Computed values

When polar orthorhombic ZrO2 (space group Pca2_1) with 3.12% of the cations replaced by Ba and 3.12% by Mo (zero pressure, one Zr30BaMoO64 SQS) is calculated with r2SCAN+rVV10, the ECN(O) is 3.2 and the average bond distance of O to its bonded neighbors is 2.134 angstrom. We ran r2SCAN+rVV10 on antipolar orthorhombic (Pbca) HfO2 with Al on 6.25% of the cation sites and Nb on 6.25% of the cation sites (clamped to the polar phase's (001) plane at -2% biaxial strain, in its own lowest orientation, one quasi-random Hf28Al2Nb2O64 cell) and found that its ECN(O) is 3.3 and its average bond distance of O to its bonded neighbors is 2.111 angstrom. When P42/nmc tetragonal HfO2 containing 6.25% yttrium and 3.12% tungsten on the metal sites (zero pressure, one Hf29Y2WO64 SQS) is calculated with r2SCAN+rVV10, the ECN(O) is 3.2 and the average bond distance of O to its bonded neighbors is 2.124 angstrom. We ran r2SCAN+rVV10 on Hf0.25Zr0.75O2:Gd (6.25 cat%) in the monoclinic P21/c phase with compensating V_O on 1.56% of sites (zero pressure, one Zr23Hf7Gd2O63 SQS) and found that its ECN(O) is 3.4 and its average bond distance of O to its bonded neighbors is 2.142 angstrom. We ran r2SCAN+rVV10 on Hf0.75Zr0.25O2:Ga (12.5 cat%) in the monoclinic P21/c phase with compensating V_O on 3.12% of sites (zero pressure, one Hf21Zr7Ga4O62 SQS) and found that its ECN(O) is 3.3 and its average bond distance of O to its bonded neighbors is 2.098 angstrom. We ran r2SCAN+rVV10 on monoclinic (P21/c) Hf0.5Zr0.5O2 with Y on 6.25% of cation sites and Cl on 3.12% of anion sites (zero pressure, one Hf15Zr15Y2O62Cl2 SQS) and found that its ECN(O) is 3.4, its average bond distance of O to its bonded neighbors is 2.144 angstrom, its ECN(Cl) is 3.5 and its average bond distance of Cl to its bonded neighbors is 2.593 angstrom. We ran r2SCAN+rVV10 on tetragonal P42/nmc Hf0.75Zr0.25O2 with Gd substituting 12.5% of the cation sites and charge-compensating vacancies on 3.12% of the O sites (zero pressure, one Hf21Zr7Gd4O62 SQS) (remark: nearer to cubic than to tetragonal) and found that its ECN(O) is 3.5 and its average bond distance of O to its bonded neighbors is 2.166 angstrom. We ran r2SCAN+rVV10 on the antipolar Pbca phase of ZrO2 with Ba and Ta substituted on 6.25% and 12.5% of the cation sites, respectively (zero pressure, one Zr26Ta4Ba2O64 SQS) and found that its ECN(O) is 3.2 and its average bond distance of O to its bonded neighbors is 2.133 angstrom. When cerium-doped Hf0.5Zr0.5O2 in the polar Pca2_1 phase, Ce on 12.5% of cation sites (epitaxial constraint: polar phase (001), biaxial strain +2%, orientation of lowest energy for this phase, 1 SQS, Hf14Zr14Ce4O64) is calculated with r2SCAN+rVV10, the ECN(O) is 3.3 and the average bond distance of O to its bonded neighbors is 2.160 angstrom. When tetragonal P42/nmc Hf0.25Zr0.75O2 with Ba substituting 3.12% of the cation sites and charge-compensating vacancies on 1.56% of the O sites (zero pressure, one Zr24Hf7BaO63 SQS) is calculated with r2SCAN+rVV10, the ECN(O) is 3.3 and the average bond distance of O to its bonded neighbors is 2.151 angstrom. We ran r2SCAN+rVV10 on antipolar orthorhombic Pbca Hf0.5Zr0.5O2 with a beryllium cation fraction of 3.12% and a compensating oxygen-vacancy concentration of 1.56% of O sites (epitaxial constraint: polar phase (111), biaxial strain 0%, orientation of lowest energy for this phase, 1 SQS, Zr16Hf15BeO63) and found that its ECN(O) is 3.3 and its average bond distance of O to its bonded neighbors is 2.111 angstrom. We ran r2SCAN+rVV10 on wurtzite Zn0.67Mg0.33O with gallium substituted on 8.33% of cation sites and a compensating cation-vacancy concentration of 4.17% of cation sites (zero pressure, one Zn26Mg16Ga4O48 SQS) and found that its ECN(O) is 3.8 and its average bond distance of O to its bonded neighbors is 1.953 angstrom.